First-principles data

Q: What does r2SCAN+rVV10 give for a gain peak (mostly the O-H stretch of hydrogen-bonded OH bonded to Si) in the infrared difference spectrum (after less before, reacting groups only, field normal to the surface, 20 cm-1 line width) of the step O-HfCl(OH)2* + H2O → O-Hf(OH)3* + HCl (earlier: HfCl4 binds at O-H and loses Cl as HCl, then H2O replaces the grafted group's Cl with OH, releasing HCl (twice)) on (101) surface of α-cristobalite SiO₂ with 4.9 Q³ silanols/nm² (cell covering 1.6 square nanometres) (remark: such values missed their lab check in r2SCAN+rVV10; the product may have lower forms)?
A: The harmonic wavenumber is 3333 cm^-1.